Within rev-vdW-DF2, (CH3)3CNH2 adsorbed on (0001)-oriented ruthenium after prior adsorption of 1.9 C₅H₅ groups per nm² (slab area 1.59 × 10⁻¹⁴ cm² per cell) (remark: this method missed its lab check on clean surfaces; the clean surface's cell may differ in width) is found to have a shift in adsorption energy vs. the clean surface (positive if weaker) of 0.37 eV.
HCOO on EtCp-precovered Ir(111) (1.2 EtCp/nm²) (slab area 1.61 × 10⁻¹⁴ cm² per cell) was studied in r²SCAN+rVV10//rev-vdW-DF2 (remark: the same calculation in rev-vdW-DF2 missed its lab check on clean surfaces; the clean surface's cell may differ in width), where its shift in adsorption energy vs. the clean surface (positive if weaker) equals -0.07 eV.
Within rev-vdW-DF2, NH2NH on Rh(111) with 1.3 hfac nm⁻² preadsorbed (1.57 nm² cell, hfac: hexafluoroacetylacetonate) (remark: this method missed its lab check on clean surfaces; the clean surface's cell may differ in width) is found to have a shift in adsorption energy vs. the clean surface (positive if weaker) of -0.33 eV.